methyl-functionalized amorphous SiO2 (model of SiOCH) with 2.8 Si-CH3/nm² and 1.4 OH/nm², reaction O-H* + AlH3(NMe3) → O-AlH2(NMe3)* + H2 (AlH3(NMe3) = trihydrido(trimethylamine)aluminium), 1.45 nm² of surface per supercell / ωB97M-V//r2SCAN+rVV10 (remark: not checked against measurements; one patch of a glass that a learned potential made; the slab may have a lower form) / reaction energy to the adsorbed products, relative to the separated reactants: -2.02 eV / energy of the separated products relative to the separated reactants: -1.97 eV / E_des of the gaseous product: 0.05 eV
AlN(0001), with NH2 on three in four of the top Al atoms and NH3 on the rest, reaction N-H* + MoO2Cl2 → N-MoOCl2(OH)*, 1.00 nm² cell / r2SCAN+rVV10 (remark: not checked against measurements; other bonds change too; the polar slab has an unscreened field) / reaction energy from the separated reactants to the adsorbed products, with the surface annealed: -1.07 eV
decomposition of surface-bound CHOH to surface-bound COH and hydrogen adatom on W(110) / r2SCAN+rVV10//rev-vdW-DF2 (remark: not checked against measurements) / reaction energy relative to isolated adsorbed species, without coadsorbate interactions: -1.01 eV
SiBrCl3(ads) → SiBrCl2(ads) + Cl(ads) on TiSi(210) (Si termination, b < c < a setting) / RPBE//rev-vdW-DF2 (remark: not checked against measurements) / reaction energy relative to isolated adsorbed species, without coadsorbate interactions: -1.27 eV
a-HfO2 (6.7 OH/nm²), reaction O-[C4H12NSi]* + Hf(OtBu)4 → O-Hf(OtBu)3* + [C4H12NSi]OtBu (Hf(OtBu)4 = tetrakis(tert-butoxo)hafnium) at a full inhibitor layer of bis(dimethylamino)dimethylsilane (bound by SiMe2(NMe2)2 + H* → SiC4H12N* + C2H7N; 1.7 per nm²), 1.19 nm² of surface per supercell / r2SCAN+rVV10 (remark: not checked against measurements; one patch of a glass that a learned potential made) / reaction energy to the adsorbed products, relative to the separated reactants: -0.19 eV
surface reaction Ni(cyclo[CCHCHCHCH])(ads) → Ni(ads) + cyclo[CCHCHCHCH](ads) on NiAl(110) (Al/Ni termination) / r2SCAN+rVV10//rev-vdW-DF2 (remark: this method puts whole depositions too far uphill) / reaction energy relative to isolated adsorbed species, without coadsorbate interactions: 0.72 eV
the reaction star-C4* → CCC* + C* on Si-terminated tetragonal WSi2(112), star-C4: three bare carbon atoms around a fourth / rev-vdW-DF2 (remark: not checked against measurements; the surface itself rearranges) / reaction energy relative to isolated adsorbed species, without coadsorbate interactions: -0.37 eV
MoBr4* + SiH3* → MoBr3* + SiH3Br* step on the (110) surface of Mo3Si with Si termination / optB88-vdW//rev-vdW-DF2 (remark: this method puts whole depositions too far uphill) / reaction energy relative to isolated adsorbed species, without coadsorbate interactions: -0.49 eV
the reaction BI* + H* → HI* + B* on Cu(111) / rev-vdW-DF2 (remark: not checked against measurements) / reaction energy relative to isolated adsorbed species, without coadsorbate interactions: 1.90 eV
the reaction SiH4* + Br* → SiH3* + HBr* on Si-terminated ZrSi2(021) (axes c < a < b) / r2SCAN+rVV10//rev-vdW-DF2 (remark: not checked against measurements) / reaction energy relative to isolated adsorbed species, without coadsorbate interactions: 0.70 eV
the reaction CH2CHCH* → CHCHCH* + H* on Ni-terminated δ-Ni2Si(100) (axes b < a < c) / optB88-vdW//rev-vdW-DF2 (remark: not checked against measurements) / reaction energy relative to isolated adsorbed species, without coadsorbate interactions: 0.14 eV
decomposition of surface-bound SiBr3 to surface-bound SiBr2 and bromine adatom on Mo(111) / optB88-vdW//rev-vdW-DF2 (remark: not checked against measurements) / reaction energy relative to isolated adsorbed species, without coadsorbate interactions: -1.00 eV